When Te_{Ge} in diamond-cubic germanium (charge-neutral) is calculated with DFT-PBEsol (remark: from a small supercell, whose images affect the defect strongly), the d_Te–Ge (4 nearest Ge) is 2.72 Å.